DFT results

Formula; Space group; Theory; Resistivity–mean free path product along the worst axis [×10⁻¹⁶ Ω m²]
monoclinic PdPt3Te8; C2/m, monoclinic; r2SCAN+rVV10; 23.1